DFT results

| compound | symmetry | functional | formation enthalpy [eV/atom] | experiment |
|---|---|---|---|---|
| Ta3W4Cr | #123 | r²SCAN | -0.01 | - |
| TlGaP2S7 | #5 | r²SCAN | -0.43 | - |
| PbO | #62 | r²SCAN+rVV10 | -1.24 | PbO (β (yellow)): formation enthalpy = -1.126 eV/atom (298 K) |
| HfZr2Rh2PdAl3 | Amm2 | r²SCAN | -0.89 | - |
| Hf2TaNi9 | P4/mmm | r²SCAN | -0.36 | - |
| Na5Co3F12 | P-62m | r²SCAN+U | -2.65 | - |
| NiPtSi | #129 | r²SCAN | -0.66 | - |
| C23H22BrN3O3 | #1 | r²SCAN+rVV10 | -0.12 | - |